clean Ru(0001) compared with amorphous SiO₂ with an OH density of 4.1 nm⁻², initial uptake of bis(cyclopentadienyl)ruthenium after the inhibitor butanal (100 Pa; a layer with a one-molecule gap in each cell wherever it stays), precursor partial pressure 10 Pa | transition-state theory on optB88-vdW//r2SCAN+rVV10 (no better than guessing on published processes) (remark: r2SCAN+rVV10 missed its lab check on sticking probabilities; first steps on ideal surfaces, not a film's selectivity; one patch of a glass that a learned potential made; the slab has a lower form; this approach missed its lab check on selectivity; uptake on Ru(0001) may be too high) | log10 of the uptake rate ratio of Ru(0001) to SiO₂ at 150 °C: 14.4 | log10 of the uptake rate ratio of Ru(0001) to SiO₂ at 250 °C: 11.6 | log10 of the uptake rate ratio of Ru(0001) to SiO₂ at 350 °C: 9.5